Calculated properties

Formula  Space group  System  Method  Result
MoVO3  R-3  -  r²SCAN+U  magnetic moment 0.00 μ_B/atom
Ni3Al2Si3  P4/nmm  -  DFT (r2SCAN)  K0 162 GPa
GeMoO4  P21212  (101) surface  r²SCAN+U  E_surf 0.93 J/m^2
NiCo2Ge3  Pnma  -  DFT (r2SCAN)  shear modulus 84 GPa; elastic modulus (E) 212 GPa